Computed values

wurtzite GaAs, Pb_Ga center, substitution level 1/24
functional: MACE-MPA-0 (machine-learned potential)
ΔE_sub: 1.32 eV

LuScPt2Bi2 [R3m], Zn substituting for Pt (next to 4 Bi, 3 Lu and 1 Sc), 1 in 8
functional: MACE-MPA-0 (machine-learned potential)
ΔE_sub: 2.61 eV

triclinic InAlPSb [P1, No. 1], Fe_Al center (site 3 of 3), substitution level 1/6
functional: DFT-PBEsol
remark: doubtful: it includes the strain energy of another functional's geometry
ΔE_sub: 1.81 eV

hexagonal La2O3 [P-3m1], As substituting for O (4-fold site), 1 in 18
functional: MACE-MPA-0+D3(BJ) (machine-learned potential)
ΔE_sub: 6.84 eV

cubic Na₂WO₄ [Fd3̄m, No. 227], Nb_W center, substitution level 1/4
functional: DFT-PBE
remark: doubtful
ΔE_sub: 1.30 eV

hexagonal TiMoS₄ [P6̄m2, No. 187], P_S center (next to 3 Ti), substitution level 1/16
functional: PBE+D3(BJ)
ΔE_sub: 2.25 eV

cubic Ga₄AsN₃ [P4̄3m, No. 215], Sn_Ga center, substitution level 1/16
functional: PBE+D3
remark: doubtful: it includes the strain energy of another functional's geometry
ΔE_sub: 0.85 eV

B20 CoSi [P213], Zn substituting for Si, 1 in 16
functional: DFT-PBE
ΔE_sub: 1.29 eV

cubic Li₄Zn₄As₃P [P4̄3m, No. 215], C_P center, substitution level 1/4
functional: DFT-PBE
ΔE_sub: 3.39 eV

triclinic Bi₃Sb₃Se₄Te₅ [P1, No. 1], As_Se center (next to 3 Bi), substitution level 1/8
functional: PBE+D3
remark: doubtful: it includes the strain energy of another functional's geometry
ΔE_sub: 1.07 eV

orthorhombic TaTi₃Si₄ [Pmmm, No. 47], Sb_Si center (site 1 of 2), substitution level 1/16
functional: RPBE
remark: doubtful: it includes the strain energy of another functional's geometry
ΔE_sub: 1.16 eV

trigonal In₃NPAs [P3m1, No. 156], Se_P center, substitution level 1/4
functional: DFT-PBEsol
ΔE_sub: -0.56 eV

trigonal TaNbWP₃ [P3m1, No. 156], Pb_Ta center, substitution level 1/4
functional: DFT-PBE
ΔE_sub: 5.67 eV

tetragonal Sc₂PCl₃ [P4/mmm, No. 123], Hf_Sc center, substitution level 1/8
functional: DFT-PBEsol
ΔE_sub: 0.96 eV

BAs, C substituting for As in a sheet, 1 in 16
functional: DFT-PBEsol
ΔE_sub: 0.68 eV

orthorhombic NbWCSi [Pmm2, No. 25], As_Si center, substitution level 1/8
functional: DFT-PBE
remark: doubtful: it includes the strain energy of another functional's geometry
ΔE_sub: 0.10 eV